Calculated properties

According to RPBE, tungsten atom replacing aluminum at the Σ3 [1-10](112) symmetric tilt grain boundary in RhAl of CsCl type (solute concentration at the boundary of 1 atom/0.87 nm²) (remark: not checked against measurements) has a segregation energy at the most stable site, relative to a substitutional site in bulk RhAl (negative = favorable segregation) of -0.82 eV.